First-principles data

According to r²SCAN, neutral interstitial Y (Y<sub>i</sub>) in hexagonal Y<sub>3</sub>O (yttrium oxide) in P6<sub>3</sub>22 (24-atom host supercell) has a density of states within about 0.4 eV of the Fermi energy of 0.897 states/eV per atom. At the SCAN+rVV10 level, the neutral O interstitial (O<sub>i</sub>) in orthorhombic chromium diarsenide in Pnn2 (36-atom host supercell) shows a computed E<sub>LUMO</sub> − E<sub>HOMO</sub> of 0.000 eV. According to PET-OMat-S (machine-learned potential), the (100) surface of Sc2FeAl4Ge2 in I4/mmm (6.0 Å film) has a specific surface energy of 1.37 J/m2. At the r²SCAN level, a neutral K vacancy in K2VBr6 in Fm-3m (36-atom cell) shows a mean outward relaxation of the nearest neighbours around the defect of 0.001 Å and a largest displacement magnitude among host-lattice atoms of 0.101 Å.